Calculated properties

With transition-state theory with Eckart tunneling on ωB97M-V//ωB97X-D3(BJ), we obtain for the gas-phase protolysis Pt(MeCp)(CH3)3 + CH3OH → Pt(CH3O)(MeCp)(CH3)2 + CH4 (remark: this method missed its lab check on rates) a log10 of the rate constant in cm³ molecule⁻¹ s⁻¹ (100 °C, high-pressure limit) of -40.0, a log10 of the rate constant in cm³ molecule⁻¹ s⁻¹ (200 °C, high-pressure limit) of -34.8, a log10 of the rate constant in cm³ molecule⁻¹ s⁻¹ (300 °C, high-pressure limit) of -31.3 and a log10 of the rate constant in cm³ molecule⁻¹ s⁻¹ (400 °C, high-pressure limit) of -28.8.
With transition-state theory with Eckart tunneling on ωB97M-V//ωB97X-D3(BJ), we obtain for the ligand redistribution MoO2I2(g) + SiH(CH3)3(g) → MoH(O)2I(g) + SiI(CH3)3(g) (remark: not checked against measurements) a log10 of the rate constant in cm³ molecule⁻¹ s⁻¹ (100 °C, high-pressure limit) of -26.5, a log10 of the rate constant in cm³ molecule⁻¹ s⁻¹ (200 °C, high-pressure limit) of -24.1, a log10 of the rate constant in cm³ molecule⁻¹ s⁻¹ (300 °C, high-pressure limit) of -22.5 and a log10 of the rate constant in cm³ molecule⁻¹ s⁻¹ (400 °C, high-pressure limit) of -21.4.
With transition-state theory with Eckart tunneling on r2SCAN-D4//ωB97X-D3(BJ), we obtain for the reaction InCl3(g) + SiH4(g) → In(SiH3)Cl2(g) + HCl(g) (remark: not checked against measurements) a log10 of the rate constant in cm³ molecule⁻¹ s⁻¹ (100 °C, high-pressure limit) of -28.0, a log10 of the rate constant in cm³ molecule⁻¹ s⁻¹ (200 °C, high-pressure limit) of -24.7, a log10 of the rate constant in cm³ molecule⁻¹ s⁻¹ (300 °C, high-pressure limit) of -22.5 and a log10 of the rate constant in cm³ molecule⁻¹ s⁻¹ (400 °C, high-pressure limit) of -21.0.
With transition-state theory with Eckart tunneling on ωB97M-V//ωB97X-D3(BJ), we obtain for the gas-phase reaction MoO2Br2 + Si(OH)(NH2)3 → MoO(OSi(NH2)3)(OH)Br2 (second reactant: a molecular model of a silanol on nitride; surface modeled: silicon nitride) (remark: not checked against measurements; another of the model's groups binds in the highest saddle, which may lie too low; part of the path wasn't followed, so the barrier may be higher) a log10 of the rate constant in cm³ molecule⁻¹ s⁻¹ (100 °C, high-pressure limit) of -18.6, a log10 of the rate constant in cm³ molecule⁻¹ s⁻¹ (200 °C, high-pressure limit) of -18.3, a log10 of the rate constant in cm³ molecule⁻¹ s⁻¹ (300 °C, high-pressure limit) of -18.1 and a log10 of the rate constant in cm³ molecule⁻¹ s⁻¹ (400 °C, high-pressure limit) of -17.9.
With transition-state theory with Eckart tunneling on PBE0-D3(BJ)//ωB97X-D3(BJ), we obtain for the reaction MoO2I2(g) + SiH4(g) → MoO2(SiH3)I(g) + HI(g) (remark: not checked against measurements) a log10 of the rate constant in cm³ molecule⁻¹ s⁻¹ (100 °C, high-pressure limit) of -32.9, a log10 of the rate constant in cm³ molecule⁻¹ s⁻¹ (200 °C, high-pressure limit) of -28.6, a log10 of the rate constant in cm³ molecule⁻¹ s⁻¹ (300 °C, high-pressure limit) of -25.7 and a log10 of the rate constant in cm³ molecule⁻¹ s⁻¹ (400 °C, high-pressure limit) of -23.7.
With transition-state theory with Eckart tunneling on PBE0-D3(BJ)//ωB97X-D3(BJ), we obtain for the reaction of MoO2Cl2 with HI to form MoO2ClI and HCl in the gas phase (remark: the same calculation in ωB97M-V missed its lab check on rates) a log10 of the rate constant in cm³ molecule⁻¹ s⁻¹ (100 °C, high-pressure limit) of -20.2, a log10 of the rate constant in cm³ molecule⁻¹ s⁻¹ (200 °C, high-pressure limit) of -18.7, a log10 of the rate constant in cm³ molecule⁻¹ s⁻¹ (300 °C, high-pressure limit) of -17.7 and a log10 of the rate constant in cm³ molecule⁻¹ s⁻¹ (400 °C, high-pressure limit) of -17.0.
Calculations on the gas-phase abstraction Cu(iPr-amd) + Cl → Cu(CH3CH(CH3)NC(CH3)NC(CH3)CH3) + HCl (iPr-amd: N,N'-diisopropylacetamidinate) with transition-state theory with Eckart tunneling on ωB97M-V//ωB97X-D3(BJ) (remark: not checked against measurements; in ωB97M-V at 300 °C it's limited by collisions, so only an upper bound; overstated, as the saddle lies below the reactants; the pair may be trapped as a complex) yield a log10 of the rate constant in cm³ molecule⁻¹ s⁻¹ (100 °C, high-pressure limit) of -9.4, a log10 of the rate constant in cm³ molecule⁻¹ s⁻¹ (200 °C, high-pressure limit) of -9.3, a log10 of the rate constant in cm³ molecule⁻¹ s⁻¹ (300 °C, high-pressure limit) of -9.3 and a log10 of the rate constant in cm³ molecule⁻¹ s⁻¹ (400 °C, high-pressure limit) of -9.3.
Calculations on the gas-phase protolysis MoO2I2 + HCOOH → MoO2(HCOO)I + HI with transition-state theory with Eckart tunneling on r2SCAN-D4//ωB97X-D3(BJ) (remark: the same calculation in ωB97M-V missed its lab check on rates) yield a log10 of the rate constant in cm³ molecule⁻¹ s⁻¹ (100 °C, high-pressure limit) of -21.0, a log10 of the rate constant in cm³ molecule⁻¹ s⁻¹ (200 °C, high-pressure limit) of -19.6, a log10 of the rate constant in cm³ molecule⁻¹ s⁻¹ (300 °C, high-pressure limit) of -18.7 and a log10 of the rate constant in cm³ molecule⁻¹ s⁻¹ (400 °C, high-pressure limit) of -18.0.
With transition-state theory with Eckart tunneling on CCSD(T)//ωB97X-D3(BJ), we obtain for the ligand redistribution SiHCl3(g) + SiH3N(CH3)2(g) → SiCl3N(CH3)2(g) + SiH4(g) (remark: not checked against measurements; part of the path wasn't followed, so the barrier may be higher) a log10 of the rate constant in cm³ molecule⁻¹ s⁻¹ (100 °C, high-pressure limit) of -28.2, a log10 of the rate constant in cm³ molecule⁻¹ s⁻¹ (200 °C, high-pressure limit) of -25.6, a log10 of the rate constant in cm³ molecule⁻¹ s⁻¹ (300 °C, high-pressure limit) of -23.9 and a log10 of the rate constant in cm³ molecule⁻¹ s⁻¹ (400 °C, high-pressure limit) of -22.7.
With transition-state theory with Eckart tunneling on PW6B95-D3(BJ)//ωB97X-D3(BJ), we obtain for the formation of WO(CH3O)(OH)Cl2 from WO2Cl2 and CH3OH via gas-phase addition (remark: not checked against measurements; may be far slower at low pressure) a log10 of the rate constant in cm³ molecule⁻¹ s⁻¹ (100 °C, high-pressure limit) of -19.4, a log10 of the rate constant in cm³ molecule⁻¹ s⁻¹ (200 °C, high-pressure limit) of -18.5, a log10 of the rate constant in cm³ molecule⁻¹ s⁻¹ (300 °C, high-pressure limit) of -17.8 and a log10 of the rate constant in cm³ molecule⁻¹ s⁻¹ (400 °C, high-pressure limit) of -17.3.
With transition-state theory with Eckart tunneling on PBE0-D3(BJ)//ωB97X-D3(BJ), we obtain for the ligand redistribution TiI4(g) + Si2H6(g) → TiHI3(g) + SiH3SiH2I(g) (remark: not checked against measurements) a log10 of the rate constant in cm³ molecule⁻¹ s⁻¹ (100 °C, high-pressure limit) of -26.7, a log10 of the rate constant in cm³ molecule⁻¹ s⁻¹ (200 °C, high-pressure limit) of -24.1, a log10 of the rate constant in cm³ molecule⁻¹ s⁻¹ (300 °C, high-pressure limit) of -22.4 and a log10 of the rate constant in cm³ molecule⁻¹ s⁻¹ (400 °C, high-pressure limit) of -21.1.
With transition-state theory with Eckart tunneling on ωB97M-V//ωB97X-D3(BJ), we obtain for the gas-phase ligand exchange Pt(CH3)3Cp + SiH2Cl2 → Pt(CH3)2CpCl + SiH2ClCH3 (remark: not checked against measurements; part of the path wasn't followed, so the barrier may be higher) a log10 of the rate constant in cm³ molecule⁻¹ s⁻¹ (100 °C, high-pressure limit) of -40.0, a log10 of the rate constant in cm³ molecule⁻¹ s⁻¹ (200 °C, high-pressure limit) of -35.0, a log10 of the rate constant in cm³ molecule⁻¹ s⁻¹ (300 °C, high-pressure limit) of -31.6 and a log10 of the rate constant in cm³ molecule⁻¹ s⁻¹ (400 °C, high-pressure limit) of -29.3.
With transition-state theory with Eckart tunneling on PBE0-D3(BJ)//ωB97X-D3(BJ), we obtain for the gas-phase protolysis NbCl5 + (CH3)2NNH2 → Nb(CH3N(CH3)NH)Cl4 + HCl (remark: the same calculation in ωB97M-V missed its lab check on rates; overstated, as the saddle lies below the reactants) a log10 of the rate constant in cm³ molecule⁻¹ s⁻¹ (100 °C, high-pressure limit) of -12.8, a log10 of the rate constant in cm³ molecule⁻¹ s⁻¹ (200 °C, high-pressure limit) of -13.3, a log10 of the rate constant in cm³ molecule⁻¹ s⁻¹ (300 °C, high-pressure limit) of -13.6 and a log10 of the rate constant in cm³ molecule⁻¹ s⁻¹ (400 °C, high-pressure limit) of -13.8.
Calculations on the vapor-phase oxidative addition (OA) step Pt(CH3)2(CO) + Si2H6 → Pt(SiH3)2(CH3)2(CO) with transition-state theory with Eckart tunneling on PBE0-D3(BJ)//ωB97X-D3(BJ) (remark: the same calculation in ωB97M-V missed its lab check on rates; overstated, as the saddle lies below the reactants; may be far slower at low pressure) yield a log10 of the rate constant in cm³ molecule⁻¹ s⁻¹ (100 °C, high-pressure limit) of -9.5, a log10 of the rate constant in cm³ molecule⁻¹ s⁻¹ (200 °C, high-pressure limit) of -9.6, a log10 of the rate constant in cm³ molecule⁻¹ s⁻¹ (300 °C, high-pressure limit) of -10.2 and a log10 of the rate constant in cm³ molecule⁻¹ s⁻¹ (400 °C, high-pressure limit) of -10.8.
With transition-state theory with Eckart tunneling on r2SCAN-D4//ωB97X-D3(BJ), we obtain for the gas-phase silylation TiI4 + SiH2Cl2 → Ti(SiHCl2)I3 + HI (remark: not checked against measurements) a log10 of the rate constant in cm³ molecule⁻¹ s⁻¹ (100 °C, high-pressure limit) of -41.5, a log10 of the rate constant in cm³ molecule⁻¹ s⁻¹ (200 °C, high-pressure limit) of -35.6, a log10 of the rate constant in cm³ molecule⁻¹ s⁻¹ (300 °C, high-pressure limit) of -31.8 and a log10 of the rate constant in cm³ molecule⁻¹ s⁻¹ (400 °C, high-pressure limit) of -29.0.
Calculations on the reaction of TiF4 with N2H4 to form Ti(NH2NH)F3 and HF in the gas phase with transition-state theory with Eckart tunneling on PBE0-D3(BJ)//ωB97X-D3(BJ) (remark: the same calculation in ωB97M-V missed its lab check on rates) yield a log10 of the rate constant in cm³ molecule⁻¹ s⁻¹ (100 °C, high-pressure limit) of -18.7, a log10 of the rate constant in cm³ molecule⁻¹ s⁻¹ (200 °C, high-pressure limit) of -17.7, a log10 of the rate constant in cm³ molecule⁻¹ s⁻¹ (300 °C, high-pressure limit) of -16.9 and a log10 of the rate constant in cm³ molecule⁻¹ s⁻¹ (400 °C, high-pressure limit) of -16.4.